Simulation summary

1. Se$_6$Br$_3$Cl (P1), gap: HSE06, wavelength: 589, thickness: 500: r²SCAN+D4 with independent particles and HSE06's gap spread in the absorption edge across light polarizations 0.61 eV, α(589 nm) 14.74 per μm, theoretical maximum solar cell efficiency for a film 500 nm thick 26.5 %, ion-clamped dielectric constant within the independent-particle approximation (IPA) 8.70
2. Ca$_3$NpN$_4$ (I4/mmm): DFT-r2SCAN enthalpy of formation -1.42 eV/atom
3. KMgAlP$_2$ (Cmme): LAK V/N 23.9 Å3/atom
4. Sc$_3$VH$_{11}$ (P4/mmm), double counting: fixed, kelvin: 600: PBEsol+DMFT at 600 K with a fixed double counting, paramagnetic paramagnetic DMFT band gap 0.0 eV, DMFT mass enhancement 1.8, γ per formula unit (DMFT) 27.5 mJ/(mol K²), maximum single-axis long-lived local moment of the paramagnetic phase from DMFT 1.3 μ_B, max. local √⟨m_z²⟩ (DMFT) 2.23 μ_B